ordered Ge0.8Sn0.2Te [Immm]; HSE06; formation energy per atom: -0.06 eV/atom